Simulation summary

compound & symmetry & functional & magnetic moment per atom [Bohr magnetons per atom] \\
\hline
SrAc$_2$Bi$_9$ & #123 & r2SCAN+rVV10 & 0.00 \\